Computed values

| compound | theory | remark | formation energy relative to CH<sub>4</sub>(g), H<sub>2</sub>O(g) and H<sub>2</sub>(g) [eV] |
|---|---|---|---|
| CCCHO adsorbed on Mo(321) | r²SCAN+rVV10//rev-vdW-DF2 | the same calculation in rev-vdW-DF2 missed its lab check | 2.27 |